δ′-NNb [No. 194], uniaxial strain ε = +1% along [0001] by GGA-PBEsol → average DOS within approximately ±0.2 eV of the Fermi level 0.197 states/eV per atom, mean carrier speed at the Fermi energy 4.589 10⁵ m/s, strain energy 1.793 meV/atom, uniaxial stress σ (positive in tension) 5.699 GPa
N₅NbTi₂Zr₂ [No. 12], (001) biaxial strain, ε_∥ = -3%, ε_⊥ = 0 by rev-vdW-DF2 → average DOS within approximately ±0.2 eV of the Fermi level 0.374 states/eV per atom, strain energy 42.67 meV/atom, average in-plane stress (tensile positive) -22.77 GPa
Ir2PtCuAl4 [Pm], +2% uniaxial strain along [100], other dimensions held by GGA-PBE → average DOS within approximately ±0.2 eV of the Fermi level 0.463 states/eV per atom, strain energy 4.489 meV/atom, uniaxial stress σ (positive in tension) 4.835 GPa
Co4Al3Si [R3], +0.8% biaxial strain in the (0001) plane by GGA-PBEsol → average DOS within approximately ±0.2 eV of the Fermi level 0.843 states/eV per atom, maximum site-projected spin moment 0.001 Bohr magnetons